Simulation summary

| Formula | System | Method | Remark | Segregation energy of Y dopants from mid-film sites (negative if energetically favourable) [eV per Y] |
|---|---|---|---|---|
| freestanding (-111)-oriented monoclinic Hf0.5Zr0.5O2 (P21/c) thin film with a thickness of 6 cation layers | Hf and Zr in alternate planes, bare, doped with 1 Y for Hf and 1 interstitial H per 44 Å² cell, dopants in the outermost cation layer | r²SCAN+rVV10 | this method missed its lab check | -1.737 |
| substrate-free TiO2 film (tetragonal rutile, P42/mnm) with (110) orientation and 6 layers of cations | Y-doped on Ti sites in a 2×1 cell, 2 Y and 1 O vacancy per 38 Å² cell, bare, dopants in the outermost cation layer | r²SCAN on r²SCAN+rVV10 geometries | the same calculation in r2SCAN+rVV10 missed its lab check; includes a lasting rearrangement of the host | -0.428 |
| a free-standing (-111) film of 6 cation layers cut from monoclinic (P21/c) ZrO2 | with 2 H2O taken up on each face, doped with 2 Y for Zr and 1 O vacancy per 44 Å² cell, dopants in the second cation layer | PBEsol on r²SCAN+rVV10 geometries | the same calculation in r2SCAN+rVV10 missed its lab check | -0.213 |
| unsupported (0001)-oriented slab of 6 cation layers from the P-3m1 hexagonal polymorph of La2O3 | Y-doped, 1 Y for La per 53 Å² cell, dopants in the topmost cation plane, bare, 2 × 2 lateral supercell, indexing cell 3.9 × 3.9 × 6.1 Å | LDA on r²SCAN+rVV10 geometries | the same calculation in r2SCAN+rVV10 missed its lab check | 0.312 |